DFT results

With DFT-r2SCAN, we obtain for orthorhombic bismuth metasilicate (Cmc21) a formation energy from the elements of -1.99 eV per atom.